Relaxed structures from a DFT study of these cases:
- solid Al(hmds)2(C7H13N)H (C7H13N has SMILES C1CN2CCC1CC2); molecular crystal, hypothetical packing copied from the Ga analogue
- gaseous Al(hmds)2(C7H13N)H (C7H13N has SMILES C1CN2CCC1CC2); hypothetical packing copied from the Ga analogue

They can include metastable forms, forms that only their symmetry keeps from distorting, and reference structures, such as a clean host or a free molecule. Many lattices were held, and may come from another functional.

The crystal (AlSi4C19H50N3), relaxed in rev-vdW-DF2 with the lattice free:
{"group": "P-1", "cell": {"a": 10.811, "b": 11.199, "c": 11.865, "alpha": 79.85, "beta": 84.83, "gamma": 87.61}, "sites": [["Al", "2i", 0.1287, 0.7978, 0.6923], ["C", "2i", 0.0783, 0.3722, 0.2064], ["C", "2i", 0.0868, 0.6673, 0.03], ["C", "2i", 0.101, 0.6062, 0.3967], ["C", "2i", 0.1048, 0.1584, 0.1813], ["C", "2i", 0.1238, 0.2159, 0.3668], ["C", "2i", 0.1325, 0.8691, 0.397], ["C", "2i", 0.1881, 0.8998, 0.0488], ["C", "2i", 0.1958, 0.1042, 0.7721], ["C", "2i", 0.2194, 0.3956, 0.1896], ["C", "2i", 0.2198, 0.4794, 0.8124], ["C", "2i", 0.2379, 0.1925, 0.1319], ["C", "2i", 0.2653, 0.2127, 0.3338], ["C", "2i", 0.2899, 0.273, 0.2076], ["C", "2i", 0.2974, 0.43, 0.5786], ["C", "2i", 0.3599, 0.7136, 0.3852], ["C", "2i", 0.3649, 0.6898, 0.9998], ["C", "2i", 0.3671, 0.971, 0.6113], ["C", "2i", 0.4396, 0.9751, 0.8429], ["C", "2i", 0.4442, 0.607, 0.6823], ["H", "2i", 0.0025, 0.6113, 0.4295], ["H", "2i", 0.0069, 0.2902, 0.9728], ["H", "2i", 0.0286, 0.4297, 0.2627], ["H", "2i", 0.0364, 0.389, 0.1241], ["H", "2i", 0.0369, 0.8903, 0.4287], ["H", "2i", 0.0408, 0.1608, 0.1141], ["H", "2i", 0.0852, 0.5804, 0.9994], ["H", "2i", 0.0891, 0.9288, 0.0533], ["H", "2i", 0.0914, 0.129, 0.4166], ["H", "2i", 0.0962, 0.2877, 0.4174], ["H", "2i", 0.0986, 0.927, 0.6163], ["H", "2i", 0.1018, 0.0667, 0.2331], ["H", "2i", 0.1045, 0.6455, 0.1217], ["H", "2i", 0.105, 0.6325, 0.3023], ["H", "2i", 0.1172, 0.1064, 0.7186], ["H", "2i", 0.1305, 0.4363, 0.8102], ["H", "2i", 0.1327, 0.5109, 0.4172], ["H", "2i", 0.1336, 0.8726, 0.3033], ["H", "2i", 0.1572, 0.1079, 0.8608], ["H", "2i", 0.1919, 0.9414, 0.4117], ["H", "2i", 0.2072, 0.3867, 0.581], ["H", "2i", 0.208, 0.5411, 0.8752], ["H", "2i", 0.2116, 0.8653, 0.1376], ["H", "2i", 0.2386, 0.2414, 0.0423], ["H", "2i", 0.2432, 0.9806, 0.0163], ["H", "2i", 0.244, 0.4458, 0.1025], ["H", "2i", 0.2459, 0.4516, 0.2508], ["H", "2i", 0.2495, 0.187, 0.7408], ["H", "2i", 0.2871, 0.407, 0.8444], ["H", "2i", 0.2957, 0.1094, 0.1306], ["H", "2i", 0.2983, 0.9871, 0.5472], ["H", "2i", 0.3024, 0.1183, 0.3459], ["H", "2i", 0.3132, 0.2604, 0.3904], ["H", "2i", 0.3329, 0.4567, 0.4883], ["H", "2i", 0.3569, 0.7366, 0.2909], ["H", "2i", 0.3598, 0.6536, 0.093], ["H", "2i", 0.3625, 0.3601, 0.6191], ["H", "2i", 0.3837, 0.6124, 0.9541], ["H", "2i", 0.3899, 0.2861, 0.1849], ["H", "2i", 0.4114, 0.6266, 0.4039], ["H", "2i", 0.4143, 0.7837, 0.4117], ["H", "2i", 0.4206, 0.887, 0.6007], ["H", "2i", 0.4251, 0.9691, 0.9366], ["H", "2i", 0.4328, 0.0463, 0.5916], ["H", "2i", 0.4365, 0.6788, 0.7356], ["H", "2i", 0.4456, 0.7491, 0.9795], ["H", "2i", 0.481, 0.0639, 0.8072], ["H", "2i", 0.491, 0.0954, 0.1751], ["H", "2i", 0.4925, 0.6447, 0.5987], ["H", "2i", 0.4978, 0.4683, 0.2754], ["N", "2i", 0.0535, 0.2431, 0.2606], ["N", "2i", 0.1921, 0.6809, 0.607], ["N", "2i", 0.2133, 0.8294, 0.8144], ["Si", "2i", 0.1959, 0.7143, 0.457], ["Si", "2i", 0.2147, 0.774, 0.9609], ["Si", "2i", 0.2835, 0.5569, 0.6658], ["Si", "2i", 0.2968, 0.9637, 0.764]]}

A free molecule (1 Al, 19 C, 50 H, 3 N and 4 Si atoms), relaxed in rev-vdW-DF2:
77
pbc="F F F"
H -4.451 -1.365 -1.084
H -5.127 0.264 -0.891
H -2.368 -0.665 -4.082
H -3.137 -1.976 -3.165
H -4.02 2.154 -2.277
H -3.147 1.753 -3.768
H -4.737 -0.087 -3.303
H -3.198 1.081 0.2
H -2.842 -0.624 0.499
H -1.594 -1.804 -1.42
H -0.622 -0.784 -2.498
H -1.093 1.519 -2.644
H -1.884 2.362 -1.292
H 2.404 1.39 2.016
H 1.087 2.593 1.971
H 1.913 2.232 3.503
H 2.212 -0.924 3.969
H 0.709 -1.399 4.799
H 1.484 0.151 5.181
H -1.895 0.543 4.254
H -1.684 1.908 3.128
H -0.837 1.906 4.695
H 0.471 -4.346 2.547
H 1.497 -3.363 1.478
H 1.425 -3.002 3.213
H -2.622 -2.68 0.453
H -1.89 -4.104 1.194
H -1.113 -3.376 -0.21
H -2.755 -1.725 3.297
H -1.398 -1.826 4.437
H -2.07 -3.309 3.729
H 3.037 -0.63 -3.433
H 4.22 -1.491 -2.428
H 4.248 0.282 -2.5
H 1.062 -2.354 -2.297
H 0.673 -2.46 -0.561
H 2.197 -3.125 -1.17
H 4.047 0.039 0.752
H 4.116 -1.718 0.466
H 2.791 -1.025 1.434
H -0.179 3.736 -1.44
H 1.353 4.627 -1.394
H 0.727 3.85 0.082
H 3.559 2.813 0.25
H 3.96 3.594 -1.297
H 4.359 1.883 -1.035
H 0.931 2.039 -3.816
H 2.652 1.602 -3.831
H 2.169 3.311 -3.737
H -0.801 2.024 0.658
N -0.186 -0.548 1.646
N 1.298 0.7 -0.906
C -4.224 -0.291 -1.192
C -2.746 -0.949 -3.085
C -3.299 1.447 -2.721
C -3.856 0.018 -2.652
C -3.036 0.11 -0.293
C -1.612 -0.898 -2.034
C -1.954 1.492 -1.959
C 1.537 1.785 2.565
C 1.252 -0.551 4.361
C -1.166 1.267 3.859
C 0.826 -3.32 2.35
C -1.656 -3.137 0.716
C -1.813 -2.257 3.516
C 3.582 -0.592 -2.476
C 1.483 -2.292 -1.281
C 3.434 -0.855 0.557
C 0.831 3.734 -1.006
C 3.602 2.656 -0.84
C 1.918 2.293 -3.393
N -1.782 0.266 -1.107
Si 0.311 0.427 3.042
Si -0.651 -2.188 2.021
Si 2.395 -0.663 -1.005
Si 1.878 2.245 -1.502
Al -0.207 0.611 0.182
